Simulation summary

binary-encounter-Bethe (BEB) theory on Hartree-Fock orbitals with an ωB97M-V threshold run on gaseous Cu(dmap)2, name: bis(1-dimethylamino-2-propoxo)copper (remark: not checked against measurements; its ionization threshold is unsure; Hartree-Fock's electronic state may differ from DFT's) finished: total electron ionization cross section at 8 eV = 0.0575 Å², total electron ionization cross section at 10 eV = 0.222 Å², total electron ionization cross section at 12 eV = 0.991 Å², total electron ionization cross section at 15 eV = 3.32 Å², total electron ionization cross section at 20 eV = 10.0 Å², total electron ionization cross section at 30 eV = 20.8 Å²
binary-encounter-Bethe (BEB) theory on Hartree-Fock orbitals with an ωB97M-V threshold run on gaseous GaMeI, name: iodo(methyl)gallium (remark: not checked against measurements) finished: total electron ionization cross section at 8 eV = 0.0418 Å², total electron ionization cross section at 10 eV = 0.370 Å², total electron ionization cross section at 12 eV = 1.57 Å², total electron ionization cross section at 15 eV = 3.40 Å², total electron ionization cross section at 20 eV = 6.22 Å², total electron ionization cross section at 30 eV = 9.43 Å²
binary-encounter-Bethe (BEB) theory on Hartree-Fock orbitals with an ωB97M-V threshold run on gaseous Ru(dmae)2, name: bis(2-dimethylaminoethoxo)ruthenium (remark: not checked against measurements; Hartree-Fock's electronic state may differ from DFT's; a ground state's spin is unsure) finished: total electron ionization cross section at 8 eV = 0.425 Å², total electron ionization cross section at 10 eV = 0.950 Å², total electron ionization cross section at 12 eV = 2.15 Å², total electron ionization cross section at 15 eV = 4.83 Å², total electron ionization cross section at 20 eV = 11.5 Å², total electron ionization cross section at 30 eV = 22.2 Å²
binary-encounter-Bethe (BEB) theory on Hartree-Fock orbitals with an ωB97M-V threshold run on gaseous IrH(chd), name: (1,3-cyclohexadiene)hydridoiridium (remark: not checked against measurements; Hartree-Fock's electronic state may differ from DFT's) finished: total electron ionization cross section at 8 eV = 0.0929 Å², total electron ionization cross section at 10 eV = 0.673 Å², total electron ionization cross section at 12 eV = 1.87 Å², total electron ionization cross section at 15 eV = 4.24 Å², total electron ionization cross section at 20 eV = 8.62 Å², total electron ionization cross section at 30 eV = 14.9 Å²
binary-encounter-Bethe (BEB) theory on Hartree-Fock orbitals with an ωB97M-V threshold run on gaseous TaH, name: tantalum monohydride (remark: not checked against measurements; its ionization threshold is unsure; Hartree-Fock's electronic state may differ from DFT's; a ground state's spin is unsure) finished: total electron ionization cross section at 8 eV = 0.177 Å², total electron ionization cross section at 10 eV = 0.934 Å², total electron ionization cross section at 12 eV = 1.85 Å², total electron ionization cross section at 15 eV = 3.22 Å², total electron ionization cross section at 20 eV = 4.81 Å², total electron ionization cross section at 30 eV = 6.27 Å²
binary-encounter-Bethe (BEB) theory on Hartree-Fock orbitals with an ωB97M-V threshold run on gaseous Si(NMe2)3(OiPr), name: tris(dimethylamino)(isopropoxy)silane (remark: not checked against measurements) finished: total electron ionization cross section at 8 eV = 0.0256 Å², total electron ionization cross section at 10 eV = 0.486 Å², total electron ionization cross section at 12 eV = 1.36 Å², total electron ionization cross section at 15 eV = 3.66 Å², total electron ionization cross section at 20 eV = 10.7 Å², total electron ionization cross section at 30 eV = 22.1 Å²
binary-encounter-Bethe (BEB) theory on Hartree-Fock orbitals with an ωB97M-V threshold run on gaseous MgH(NMe2), name: (dimethylamido)hydridomagnesium (remark: not checked against measurements) finished: total electron ionization cross section at 8 eV = 0.107 Å², total electron ionization cross section at 10 eV = 0.579 Å², total electron ionization cross section at 12 eV = 1.23 Å², total electron ionization cross section at 15 eV = 2.61 Å², total electron ionization cross section at 20 eV = 5.21 Å², total electron ionization cross section at 30 eV = 8.68 Å²
binary-encounter-Bethe (BEB) theory on Hartree-Fock orbitals with an ωB97M-V threshold run on gaseous GaMeBr, name: bromo(methyl)gallium (remark: not checked against measurements) finished: total electron ionization cross section at 8 eV = 0.00284 Å², total electron ionization cross section at 10 eV = 0.279 Å², total electron ionization cross section at 12 eV = 0.857 Å², total electron ionization cross section at 15 eV = 2.31 Å², total electron ionization cross section at 20 eV = 4.83 Å², total electron ionization cross section at 30 eV = 7.83 Å²
binary-encounter-Bethe (BEB) theory on Hartree-Fock orbitals with an ωB97M-V threshold run on gaseous Ni(CO)3(PMe3), name: tricarbonyl(trimethylphosphine)nickel (remark: not checked against measurements; its ionization threshold is unsure; Hartree-Fock's electronic state may differ from DFT's) finished: total electron ionization cross section at 8 eV = 0.0738 Å², total electron ionization cross section at 10 eV = 0.340 Å², total electron ionization cross section at 12 eV = 0.743 Å², total electron ionization cross section at 15 eV = 1.73 Å², total electron ionization cross section at 20 eV = 5.21 Å², total electron ionization cross section at 30 eV = 12.1 Å²
binary-encounter-Bethe (BEB) theory on Hartree-Fock orbitals with an ωB97M-V threshold run on gaseous GeH2(vinyl), name: dihydrido(vinyl)germanium (remark: not checked against measurements) finished: total electron ionization cross section at 8 eV = 0.0318 Å², total electron ionization cross section at 10 eV = 0.394 Å², total electron ionization cross section at 12 eV = 0.838 Å², total electron ionization cross section at 15 eV = 2.09 Å², total electron ionization cross section at 20 eV = 4.16 Å², total electron ionization cross section at 30 eV = 7.04 Å²